DFT-r2SCAN gives SrPb<sub>5</sub>Te<sub>6</sub> (C2/m) (-1.5% isotropic strain within the (001) plane) a volume of 35.0 Å³ per atom. DFT-HSE06 predicts that Mn<sub>2</sub>Co<sub>4</sub>AlSi (R-3m) has a net moment of 1.59 μB per atom. DFT (LDA) gives L10 NiFe a lowest optical phonon at the zone centre (negative if imaginary) of 213.6 cm⁻¹. DFT-r2SCAN gives Ti8SnGeN4O2 (Imm2) (-1.2% biaxial strain in the (001) plane) a lattice constant a of 3.003 Å, a lattice constant b of 23.03 Å, a lattice constant c of 5.307 Å, a density of 5.993 g/cm³, a mean distance to the nearest neighbour of 2.170 Å and a shortest distance from O to its first shell of neighbours of 2.218 Å. DFT-PBEsol gives Ni<sub>4</sub>BSi (P4/mmm) an energy of formation of -0.33 eV per atom. DFT-HSE06 gives ZrHfGa4 (P6/mmm) a density of states within about 0.2 eV of the Fermi level of 0.134 states/eV per atom. HSEsol gives Mn<sub>2</sub>Ta<sub>2</sub>CSi<sub>2</sub> (I4/mmm) a net moment of 0.49 μB per atom. DFT-PBEsol gives PbZrSe<sub>3</sub> (Pnma) a volume of 26.3 Å³ per atom. DFT-r2SCAN gives antiperovskite Yb<sub>3</sub>AlC (Pm-3m) (remark: doubtful: two programs disagree under PBEsol) a density of states within about 0.2 eV of the Fermi level of 1.461 states/eV per atom. DFT-r2SCAN predicts that TiOF<sub>2</sub> (P4/mmm) has a density of 3.014 g/cm³, a mean distance to the nearest neighbour of 1.895 Å, a lattice constant a of 3.911 Å, a lattice constant c of 3.668 Å and a mean distance from the Ti site to its 6 nearest neighbours of 1.915 Å. Experimentally, TiOF2 (cubic, Pm-3m) has a density of 3.09 g/cm³ (X-ray diffraction). SG4 gives RuZrNbN2 (R3m) a density of states within about 0.2 eV of the Fermi level of 0.550 states/eV per atom. DFT-r2SCAN gives Zr<sub>3</sub>Rh<sub>4</sub>Ni (P4/mmm) a volume of 16.3 Å³ per atom. Stillinger-Weber (force field) predicts that Hg<sub>3</sub>Zn<sub>4</sub>Te<sub>7</sub> (Cm) (remark: without LO-TO splitting) has a top optical phonon of 268 cm⁻¹. DFT-PBEsol gives Ru<sub>3</sub>Ag<sub>2</sub>NiAl<sub>2</sub> (P4/mmm) a net moment of 0.24 μB per atom. DD-r²SCANH gives CsRb<sub>4</sub>CuSb<sub>2</sub> (R-3m) (under +2.25% shear between [0001] and [1-100]) a computed band gap of 1.77 eV. SCAN predicts that NbCo<sub>2</sub>Ge (Fm-3m) has an energy of formation of -0.29 eV per atom. r²SCAN+D4 predicts that Hg<sub>2</sub>SiS<sub>4</sub> (I-42m) has a computed smallest direct gap of 1.756 eV. DFT-HSE06 gives BaTiIrGa (F-43m) an energy of formation of 0.11 eV per atom. WC predicts that Mg2Au3Ag4 (C2/m) (at 20 GPa) has a density of states within about 0.2 eV of the Fermi level of 0.224 states/eV per atom. MACE-MPA-0+D3(BJ) (machine-learned potential) gives CsNaZnS<sub>2</sub> (C2/c) (uniaxial strain ∥ [100]: -1.5%) an energy relative to the unstrained cell of 0.335 meV/atom and a uniaxial stress, positive in tension of -0.284 GPa. DFT-r2SCAN predicts that VW<sub>2</sub>Si<sub>6</sub> (Immm) (uniaxial strain ∥ [100]: -0.8%) has a lattice constant a of 3.163 Å, a lattice constant b of 7.793 Å, a lattice constant c of 9.567 Å, a density of 8.268 g/cm³, a mean distance to the nearest neighbour of 2.564 Å and a shortest distance from V to its first shell of neighbours of 2.560 Å. HSE06+D3(BJ) predicts that ordered Hf<sub>0.75</sub>Zr<sub>0.25</sub>S<sub>0.5</sub>Se<sub>1.5</sub> (P3m1) (with the lattice vectors of Hf<sub>3</sub>TiS<sub>2</sub>Se<sub>6</sub>) has a computed band gap of 0.88 eV. DFT-r2SCAN predicts that ordered Fe<sub>3</sub>Al<sub>0.75</sub>Ga<sub>0.25</sub> (Imm2) (opposite spins on successive (010) layers) (remark: doubtful: it includes the strain energy of another functional's geometry) has an energy relative to the ferromagnetic start of 303.1 meV per Fe atom. r²SCAN+rVV10 predicts that YScInN3 (Imm2) has a mean electron mass of 0.41 electron masses.